According to ωB97M-V/SMD//B3LYP-D4 with 12 explicit outer waters, the ionization of the monoanion [Ru(C6H4O2)2(H2O)2]⁻ to the dianion [Ru(C6H4O2)2(OH)(H2O)]²⁻ and H⁺ in aqueous media (ligand, in any protonation state: catecholate) (remark: this method missed its lab check; the method's mean absolute error on like measurements is 1.6 log units) has a pK_a at 25 °C of 8.7 and a standard reaction Gibbs energy at 25 °C of 49.7 kJ/mol.

At the DLPNO-CCSD(T)/CBS//B3LYP-D4 plus ωB97M-V/SMD solvation with no outer waters and a literature proton hydration energy level, the aqueous equilibrium [Pb(C5H7O2)(H2O)3]⁺ ⇌ [Pb(C5H7O2)(OH)] + 2 H2O + H⁺ (ligand, in any protonation state: acetylacetonate) (remark: the same calculation in ωB97M-V/SMD missed its lab check; the method's mean absolute error on like measurements is 4.4 log units) shows a pK_a at 25 °C of 6.5.

At the ωB97M-V/SMD//B3LYP-D4 with no outer waters and a literature proton hydration energy level, the dissociation of [Sc(NH2OH)(H2O)6]³⁺ in water into [Sc(NH2O)(H2O)5]²⁺, H2O and H⁺ (ligand, in any protonation state: hydroxylamine) (remark: this method missed its lab check; the method's mean absolute error on like measurements is 4.1 log units) shows a pK_a at 25 °C of -3.9 and a standard reaction Gibbs energy at 25 °C of -22.2 kJ/mol.

At the ωB97M-V/C-PCM//B3LYP-D4 with no outer waters and a literature proton hydration energy level, the aqueous-phase conversion of [Mg(HSO4)(H2O)5]⁺ to [Mg(SO4)(H2O)5] with release of H⁺ (ligand, in any protonation state: sulfate) (remark: the same calculation in ωB97M-V/SMD missed its lab check) shows a pK_a at 25 °C of -3.7.

According to PBE0-D3(BJ)/SMD//B3LYP-D4 with 12 explicit outer waters, the aqueous equilibrium [Pb(C2H7O7P2)(H2O)4]⁺ ⇌ [Pb(C2H6O7P2)(H2O)3] + H2O + H⁺ (ligand, in any protonation state: 1-hydroxyethane-1,1-diphosphonate) (remark: the same calculation in ωB97M-V/SMD missed its lab check; the method's mean absolute error on like measurements is 2.2 log units) has a pK_a at 25 °C of -1.1.

According to ωB97M-V/C-PCM//B3LYP-D4 with no outer waters and a literature proton hydration energy, the equilibrium between [Sr(C3H3O4)(H2O)6]⁺ + H2O and [Sr(C3H2O4)(H2O)7] + H⁺ in water (ligand, in any protonation state: malonate) (remark: the same calculation in ωB97M-V/SMD missed its lab check) has a pK_a at 25 °C of 6.6.

According to DLPNO-CCSD(T)/CBS//B3LYP-D4 plus ωB97M-V/SMD solvation with no outer waters and a literature proton hydration energy, the aqueous-phase conversion of [Pb(C6H5O2)(H2O)2]⁺ to [Pb(C6H4O2)(H2O)2] with release of H⁺ (ligand, in any protonation state: catecholate) (remark: the same calculation in ωB97M-V/SMD missed its lab check; the method's mean absolute error on like measurements is 4.4 log units) has a pK_a at 25 °C of 3.9.

According to ωB97M-V/SMD//B3LYP-D4 with 12 explicit outer waters, the aqueous equilibrium [Ru(C2H4NO2)2(H2O)2]⁺ ⇌ [Ru(C2H4NO2)2(OH)(H2O)] + H⁺ (ligand, in any protonation state: glycinate) (remark: this method missed its lab check; the method's mean absolute error on like measurements is 1.6 log units) has a pK_a at 25 °C of 4.7 and a standard reaction Gibbs energy at 25 °C of 27.1 kJ/mol.

At the LC-ωPBE-D3(BJ)/SMD//B3LYP-D4 with no outer waters and a literature proton hydration energy level, the ionization of the monoanion [Co(C10H13N2O8)(H2O)]⁻ to the dianion [Co(C10H12N2O8)(H2O)]²⁻ and H⁺ in aqueous media (ligand, in any protonation state: ethylenediaminetetraacetate) (remark: the same calculation in ωB97M-V/SMD missed its lab check; the method's mean absolute error on like measurements is 4.1 log units) shows a pK_a at 25 °C of 5.2.

At the ωB97M-V/SMD//B3LYP-D4 with 12 explicit outer waters level, the dissociation of aqueous [Mn(C2H6O7P2)(H2O)4] into H⁺ and [Mn(C2H5O7P2)(H2O)4]⁻ (ligand, in any protonation state: 1-hydroxyethane-1,1-diphosphonate) (remark: this method missed its lab check; the method's mean absolute error on like measurements is 1.6 log units) shows a pK_a at 25 °C of 6.1 and a standard reaction Gibbs energy at 25 °C of 35.0 kJ/mol.

According to r2SCAN-D4/SMD//B3LYP-D4 with no outer waters and a literature proton hydration energy, the aqueous equilibrium [Y(C4H4O6)(H2O)5]⁺ + H2O ⇌ [Y(C4H3O6)(H2O)6] + H⁺ (ligand, in any protonation state: L-tartrate) (remark: the same calculation in ωB97M-V/SMD missed its lab check; the method's mean absolute error on like measurements is 4.0 log units) has a pK_a at 25 °C of 10.4.

At the PBE0-D3(BJ)/SMD//B3LYP-D4 with 12 explicit outer waters level, the aqueous equilibrium [Ca(C2H5O7P2)(H2O)6]⁻ ⇌ [Ca(C2H4O7P2)(H2O)5]²⁻ + H2O + H⁺ (ligand, in any protonation state: 1-hydroxyethane-1,1-diphosphonate) (remark: the same calculation in ωB97M-V/SMD missed its lab check; the method's mean absolute error on like measurements is 2.2 log units) shows a pK_a at 25 °C of 8.2.

At the ωB97M-V/C-PCM//B3LYP-D4 with no outer waters and a literature proton hydration energy level, the dissociation of aqueous [Ru(C2O4)(H2O)4] into H⁺ and [Ru(C2O4)(OH)(H2O)3]⁻ (ligand, in any protonation state: oxalate) (remark: the same calculation in ωB97M-V/SMD missed its lab check) shows a pK_a at 25 °C of 12.7.

At the r2SCAN-D4/SMD//B3LYP-D4 with 12 explicit outer waters level, the aqueous equilibrium [Ba(C2H3O2)(H2O)8]⁺ ⇌ [Ba(C2H3O2)(OH)(H2O)5] + 2 H2O + H⁺ (ligand, in any protonation state: acetate) (remark: the same calculation in ωB97M-V/SMD missed its lab check; the method's mean absolute error on like measurements is 2.6 log units) shows a pK_a at 25 °C of 12.1.

At the ωB97M-V/SMD//B3LYP-D4 with 12 explicit outer waters level, [V(NH3)(H2O)5]³⁺(aq) ⇌ [V(NH3)(OH)(H2O)4]²⁺(aq) + H⁺(aq) (remark: this method missed its lab check; the method's mean absolute error on like measurements is 1.6 log units) shows a pK_a at 25 °C of 0.1 and a standard reaction Gibbs energy at 25 °C of 0.5 kJ/mol.

According to LC-ωPBE-D3(BJ)/SMD//B3LYP-D4 with no outer waters and a literature proton hydration energy, the aqueous equilibrium [Ca(NH2OH)(H2O)7]²⁺ ⇌ [Ca(NH2OH)(OH)(H2O)6]⁺ + H⁺ (ligand, in any protonation state: hydroxylamine) (remark: the same calculation in ωB97M-V/SMD missed its lab check; the method's mean absolute error on like measurements is 4.1 log units) has a pK_a at 25 °C of 12.9.

At the PBE0-D3(BJ)/SMD//B3LYP-D4 with 12 explicit outer waters level, the dissociation of [Cd(C2H3O2)(H2O)5]⁺ into [Cd(C2H3O2)(OH)(H2O)3], H2O and H⁺ in water (ligand, in any protonation state: acetate) (remark: the same calculation in ωB97M-V/SMD missed its lab check; the method's mean absolute error on like measurements is 2.2 log units) shows a pK_a at 25 °C of 7.2.

At the r2SCAN-D4/SMD//B3LYP-D4 with 12 explicit outer waters level, the aqueous equilibrium [Ce(C2H7O7P2)(H2O)6]²⁺ ⇌ [Ce(C2H6O7P2)(H2O)6]⁺ + H⁺ (ligand, in any protonation state: 1-hydroxyethane-1,1-diphosphonate) (remark: the same calculation in ωB97M-V/SMD missed its lab check; the method's mean absolute error on like measurements is 2.6 log units; Ce's f orbital was held fixed, which can move it by several kJ/mol) shows a pK_a at 25 °C of -2.5.

At the r2SCAN-D4/SMD//B3LYP-D4 with 12 explicit outer waters level, the aqueous equilibrium [Bi(C2H6O7P2)(H2O)6]⁺ ⇌ [Bi(C2H5O7P2)(H2O)4] + 2 H2O + H⁺ (ligand, in any protonation state: 1-hydroxyethane-1,1-diphosphonate) (remark: the same calculation in ωB97M-V/SMD missed its lab check; the method's mean absolute error on like measurements is 2.6 log units) shows a pK_a at 25 °C of -0.4.